{"formula": "indium monotelluride-II", "case": "at the r2SCAN equilibrium geometry", "xc": "r2SCAN + SOC + Boltzmann transport with a constant mean free path", "remark": "the same calculation in r2SCAN missed its lab check; without dispersion, so weakly bound layers or chains may lie too far apart", "apparent carrier concentration from the magnitude of the mean Hall coefficient at 295 K [×10²² cm⁻³]": 1.70, "Hall mobility per nanometre of carrier mean free path (T = 295 K) [cm²/(V s)]": 3.00}
{"formula": "amorphous 1:1:2 indium-gallium-zinc oxide", "case": "In atom (bonded to 6 O at 2.12 to 2.30 Å), non-defective cell, melt-quench realization 6", "xc": "r2SCAN with semicore states", "remark": "such values missed their lab check, which had only other elements; a learned potential made the glass", "¹¹⁵In NMR quadrupolar coupling parameter C_Q [MHz]": -144}